First-principles data

According to r²SCAN, La8PtIn2 [C2/m] has a formation energy of -0.50 eV per atom.
According to r²SCAN+U, CrTiV₂O₆ [R3] has a hole mass (in the ab plane) of 17 m_e.
At the r²SCAN level, SrZnIn₂ [Cmcm] shows an absorption of a small sphere in water (400 to 700 nm) of 18 μm²/μm³ and an absorption of a small sphere in water (700 to 1350 nm) of 6.2 μm²/μm³.
At the r²SCAN level, Fe₃Pd₄Cu₂ [C2/m] shows an electrons per atom (filled shells, Fe 3d) of 6.5, a band centre from the Fermi level (filled shells, Fe 3d) of -3.49 eV, an electrons per atom (filled shells, Pd 4d) of 9.4, a band centre from the Fermi level (filled shells, Pd 4d) of -3.36 eV, an electrons per atom (filled shells, Cu 3d) of 9.8 and a band centre from the Fermi level (filled shells, Cu 3d) of -2.92 eV.
At the r²SCAN level, Fe₄Al₃Ge [P4/mmm] shows a field gradient Vzz (Ge) of -1.05 ×10²¹ V/m², a field gradient's asymmetry (Ge) of 0.84, a quadrupole coupling size (Ge) of 4.97 MHz and a highest NQR line (Ge) of 0.779 MHz.
At the r²SCAN level, Zr6NiPb2 [P-62m] shows a formation energy of -0.34 eV per atom.
According to r²SCAN, ZrCoSi₂ [Immm] has a mean Bader basin volume (Zr) of 13.5 Å³, a mean Bader basin volume (Co) of 14.3 Å³ and a mean Bader basin volume (Si) of 15.2 Å³.
At the r²SCAN+rVV10 level, PrHAt₂ [R3m] shows a distance to the next valence band of 0.11 eV.
At the r²SCAN level, Ti2Ge3 [Cmce] shows an absorption of a small sphere in water (400 to 700 nm) of 12 μm²/μm³ and an absorption of a small sphere in water (700 to 1350 nm) of 3.8 μm²/μm³.
At the r²SCAN+U level, CoMn₂V₃(PO₄)₆ [P1] shows a mean Bader charge (Co) of 1.54 e, a mean Bader charge (Mn) of 1.64 e, a mean Bader charge (V) of 2.32 e, a mean Bader charge (P) of 3.90 e and a mean Bader charge (O) of -1.46 e.
At the r²SCAN level, WPt2Cu [P4/mmm] shows a states at the Fermi level per eV per atom of its element (W 5d) of 0.78, a states at the Fermi level per eV per atom of its element (Pt 5d) of 0.37 and a states at the Fermi level per eV per atom of its element (Cu 3d) of 0.13.
At the r²SCAN level, MgCu2Si2 [I4/mmm] shows a reflectance (450 nm) of 41 %, a reflectance (550 nm) of 50 %, a reflectance (633 nm) of 40 % and a reflectance (650 nm) of 38 %.